Computed values

[TASK] LaYO3 (space group R-3), +1.5% biaxial strain in the (11-20) plane: calculated direct band gap = 5.814 eV
[SevenNet-0 (machine-learned potential)] K₂CdH₄ (space group I4/mmm): bulk modulus B0 = 21 GPa